Calculated properties

## La$_{5}$AgSn$_{2}$ (I4/mmm), Zn atom occupying an Ag lattice site, 1 of 4 replaced
OFR2 results
remark: doubtful: it includes the strain energy of another functional's geometry
substitution energy: -0.12 eV

## Ti$_{5}$CrN$_{6}$ (C2/m), W atom occupying a Ti lattice site (site 3 of 3), 1 of 15 replaced
HSE06 results
remark: not the ground state; doubtful: it includes the strain energy of another functional's geometry
substitution energy: 3.81 eV

## La2Pd2PAsO2 (P4mm), Sn substituting for As, 1 in 4
vdW-DF2 results
remark: doubtful: it includes the strain energy of another functional's geometry
substitution energy: 0.13 eV

## Pt$_{3}$Ni$_{5}$ (Cmmm), Pd atom occupying a Pt lattice site (next to 8 Ni and 4 Pt), 1 of 12 replaced
PBEsol results
substitution energy: 0.21 eV

## Ca$_{2}$MgPt$_{4}$Al$_{3}$ (P$\bar{4}$m2), Cd atom occupying a Mg lattice site, 1 of 4 replaced
SevenNet-l3i5 (machine-learned potential) results
substitution energy: 0.72 eV

## orthorhombic GeSe, Br atom occupying a Se lattice site, 1 of 16 replaced
HSE06 results
remark: doubtful: it includes the strain energy of another functional's geometry
substitution energy: 0.94 eV

## GaAlPAs (Pmm2), Hg atom occupying an Al lattice site, 1 of 8 replaced
PET-MAD-S 1.6 (machine-learned potential) results
substitution energy: 1.98 eV

## ZnIn$_{2}$S$_{2}$Se$_{2}$ (P1), Cd atom occupying a Zn lattice site, 1 of 5 replaced
PET-OMat-S (machine-learned potential) results
substitution energy: 0.24 eV

## Zr$_{3}$Pd$_{4}$ (R$\bar{3}$), Cu atom occupying a Pd lattice site (site 2 of 3), 1 of 16 replaced
r²SCAN+SOC results
remark: doubtful: it includes the strain energy of another functional's geometry
substitution energy: 1.16 eV

## K$_{2}$Mo$_{3}$As$_{3}$ (P$\bar{6}$m2), Ta atom occupying a Mo lattice site (site 2 of 2), 1 of 12 replaced
r²SCAN+SOC results
remark: doubtful: it includes the strain energy of another functional's geometry
substitution energy: -0.08 eV

## InAl$_{2}$BP$_{4}$ (Amm2), Zn atom occupying a B lattice site, 1 of 4 replaced
PBEsol results
substitution energy: -1.40 eV

## 9M-BaIrO$_{3}$, N atom occupying an O lattice site (site 1 of 6), 1 of 18 replaced
SevenNet-l3i5 (machine-learned potential) results
substitution energy: 3.02 eV